The (0001) facet of potassium phosphide (K₃P) (space group P6₃/mmc) (film thickness 15.2 Å) was studied in PBE+D3 (remark: doubtful: it includes the strain energy of another functional's geometry), where its surface energy γ equals 0.32 J m⁻².
The Li_Na defect in eitelite Na₂MgC₂O₆ (substitution level 1/8) was studied in r²SCAN, where its a equals 4.897 Å, its unit cell dimension c equals 16.28 Å, its mean dopant–neighbour distance over the 6 closest atoms equals 2.381 Å and its relative change in volume per atom equals -0.398 %.